[EDIP (force field)] 39R-SiC in R3m, +3% biaxial strain in the (11-20) plane: strain energy = 27.52 meV per atom, avg. in-plane stress (+ = tension) = 13.62 GPa